DFT results

formula; space group; case; functional; remark; result
hexagonal DyCuGe; P6_3mc; conduction-band electrons; r2SCAN+SOC; The undoped crystal's own electrons and holes change the coefficient by 10 μV/K or more up to 10²¹ per cm³ at 300 K, up to 10²¹ at 600 K and up to 10²¹ at 900 K, and the second set's often at heavier doping and lower temperature too. Those values hang on the overlap, and on giving electrons and holes the same relaxation time. r2SCAN can close a real gap. In the DFT code and without spin-orbit coupling, HSE06 gives these bands no gap; "thermopower at 300 K for a doping level of 1e+18 cm⁻³ -17 μV K⁻¹; thermopower at 300 K for a doping level of 1e+19 cm⁻³ -17 μV K⁻¹; thermopower at 300 K for a doping level of 1e+20 cm⁻³ -18 μV K⁻¹; thermopower at 300 K for a doping level of 1e+21 cm⁻³ -17 μV K⁻¹"
orthorhombic CaPt3O6; Cmmm; conduction-band electrons; HSE06+SOC; -; "thermopower at 900 K for a doping level of 1e+18 cm⁻³ 104 μV K⁻¹; thermopower at 900 K for a doping level of 1e+19 cm⁻³ -529 μV K⁻¹; thermopower at 900 K for a doping level of 1e+20 cm⁻³ -384 μV K⁻¹; thermopower at 900 K for a doping level of 1e+21 cm⁻³ -196 μV K⁻¹"
YInV2O8; I-4m2; -; r²SCAN; signs depend on the cell's orientation; "electronic EO coefficient r13^el 0.03 pm/V; electronic EO coefficient r51^el 0.03 pm/V"
rhombohedral CdS (cadmium(II) sulfide); R3m; -; r2SCAN+rVV10 and r2SCAN; -; "stiffness matrix element C11 86.9 GPa; stiffness matrix element C12 54.8 GPa; stiffness matrix element C13 47.5 GPa; stiffness matrix element C33 95.2 GPa; stiffness matrix element C44 13.7 GPa; stiffness matrix element C14 -3.8 GPa"
BaCa(CO3)2; P321; holes; HSE06+SOC; -; "thermopower at 600 K for a doping level of 1e+18 cm⁻³ 756 μV K⁻¹; thermopower at 600 K for a doping level of 1e+19 cm⁻³ 558 μV K⁻¹; thermopower at 600 K for a doping level of 1e+20 cm⁻³ 360 μV K⁻¹; thermopower at 600 K for a doping level of 1e+21 cm⁻³ 161 μV K⁻¹"
rhombohedral PdZrF6; R-3; -; r²SCAN; -; "√⟨u²⟩ per Cartesian component for Pd at 298 K 0.102 Å; √⟨u²⟩ per Cartesian component for Zr at 298 K 0.101 Å; √⟨u²⟩ per Cartesian component for F at 298 K 0.145 Å"
orthorhombic InBF4 (indium(I) tetrafluoroborate); Pmn2_1; positive charge carriers (holes); HSE06+SOC; -; "max. power factor/τ (T = 300 K) 27 ×10¹⁰ W/(m K² s); max. power factor/τ (T = 600 K) 40 ×10¹⁰ W/(m K² s); max. power factor/τ (T = 900 K) 43 ×10¹⁰ W/(m K² s)"
monoclinic Zn3Mo2O9; P2_1/m; -; r²SCAN; -; "rms displacement of O along the a axis at 298 K 0.132 Å; square root of the b-axis mean-square displacement of O at 298 K 0.128 Å; rms displacement of O along c at 298 K 0.130 Å"
alpha-cadmium uranate; -; -; HSE; -; "electronic dielectric constant 5.48; refractive index 2.34; optical anisotropy Δn 0.079; below-gap reflectance 0.161; αel 10.8 Å³ per formula unit"
triclinic BaMgZn2F8; P-1; positive charge carriers (holes); r2SCAN+SOC; -; "thermopower at 600 K for a doping level of 1e+18 cm⁻³ 826 μV K⁻¹; thermopower at 600 K for a doping level of 1e+19 cm⁻³ 628 μV K⁻¹; thermopower at 600 K for a doping level of 1e+20 cm⁻³ 430 μV K⁻¹; thermopower at 600 K for a doping level of 1e+21 cm⁻³ 235 μV K⁻¹"
KCaP3O9; P-6c2; holes; HSE06+SOC; -; "thermopower at 900 K for a doping level of 1e+18 cm⁻³ 795 μV K⁻¹; thermopower at 900 K for a doping level of 1e+19 cm⁻³ 597 μV K⁻¹; thermopower at 900 K for a doping level of 1e+20 cm⁻³ 398 μV K⁻¹; thermopower at 900 K for a doping level of 1e+21 cm⁻³ 198 μV K⁻¹"
α-cadmium chromate; -; -; r²SCAN; without LO-TO splitting; top zone-centre optical mode 983 1/cm